Calculated properties

DFT-HSE06 gives a Ga dangling bond (backed by three N) with added SH near the interface of Al2O3 on Al0.25Ga0.75N(0001) (0.8 Å deep in Al0.25Ga0.75N, interface 1, Ga-face (0001) Al0.25Ga0.75N/Al2O3) (remark: one site in one model; the site was built around H, so may be tight; a lower structure may be missing; the passivant also bonds to other atoms; the passivant doesn't stay bonded at the defect; the defect moves or rebonds away from this site; a nearby site is lower; a lower state of another sort isn't counted; its depth differs with its charge; not checked against measurements) an E_b (positive if bound) relative to an isolated SH radical at fixed charge +1 of 0.14 eV.